When an ordered monolayer of the carboxylic acid C11H5F17O2 (R-COOH → RCOO* + ½ H2, R = 1H,1H,2H,2H-perfluorodecyl) on Cu(111) (clean surface) (coverage 3.04 molecules nm⁻², 1 per surface cell) is calculated with r²SCAN+rVV10 on rev-vdW-DF2 geometries (remark: this kind of calculation missed its lab check; such changes were mostly too negative), the work function shift ΔΦ on coating is 0.83 eV. We ran optB88-vdW on rev-vdW-DF2 geometries on an ordered monolayer of the thiol C11H24S (R-SH → RS* + ½ H2, R = undecyl) on W(110) (clean surface) (coverage 3.54 molecules nm⁻², 1 per surface cell) (remark: this kind of calculation missed its lab check; such changes were mostly too negative; noisy by about 0.05 eV) and found that its work function shift ΔΦ on coating is -1.73 eV. When an ordered monolayer of the phosphonic acid C12H27O3P (R-PO(OH)2 → RPO3H* + H*, R = dodecyl, H* on a surface anion) on clean monoclinic HfO2(-111) (coverage 4.58 molecules nm⁻², 2 per surface cell) is calculated with BEEF-vdW on rev-vdW-DF2 geometries (remark: this kind of calculation missed its lab check; such changes were mostly too negative; a proton has passed between the heads, so the equation gives their average form), the work function change upon coating (vacuum level shift, no band bending) is -1.20 eV. We ran rev-vdW-DF2 on an ordered monolayer of the thiol C8H18S (R-SH → RS* + ½ H2, R = octyl) on Ru(0001) (clean surface) (coverage 5.29 molecules nm⁻², 1 per surface cell) (remark: this kind of calculation missed its lab check; such changes were mostly too negative) and found that its work function shift ΔΦ on coating is -2.46 eV. When an ordered monolayer of the alcohol C4H10O (R-OH → RO* + ½ H2, R = butyl) on bare Co(0001) (5.44 molecules per nm², 2 per cell) is calculated with optB88-vdW on rev-vdW-DF2 geometries (remark: this kind of calculation missed its lab check; such changes were mostly too negative; noisy by about 0.05 eV), the work function shift ΔΦ on coating is -1.96 eV. We ran rev-vdW-DF2 on an ordered monolayer of the carboxylic acid C13H10O2 (R-COOH → RCOO* + ½ H2, R = biphenyl-4-yl) on bare Mo(110) (4.77 molecules per nm², 2 per cell) (remark: this kind of calculation missed its lab check; such changes were mostly too negative) and found that its work function shift ΔΦ on coating is -1.93 eV. When an ordered monolayer of the silanetriol C11H26O3Si (O-H* + R-Si(OH)3 → O-Si(OH)2R* + H2O, R = undecyl) on hydroxylated α-Al2O3(0001) surface with 15.3 bridging OH groups per nm² (coverage 5.11 molecules nm⁻², 1 per surface cell) is calculated with optB88-vdW on rev-vdW-DF2 geometries (remark: this kind of calculation missed its lab check; such changes were mostly too negative; the silanes aren't cross-linked), the work function change upon coating (vacuum level shift, no band bending) is 0.95 eV. We ran BEEF-vdW on rev-vdW-DF2 geometries on an ordered monolayer of the phosphonic acid C12H24F3O3P (R-PO(OH)2 → RPO3H* + H*, R = 12,12,12-trifluorododecyl, H* on a surface anion) on bare monoclinic WO3(001) (1.84 molecules per nm², 1 per cell) (remark: this kind of calculation missed its lab check; such changes were mostly too negative; protons moved, so the layer isn't quite the equation's product) and found that its work function change upon coating (vacuum level shift, no band bending) is -0.97 eV.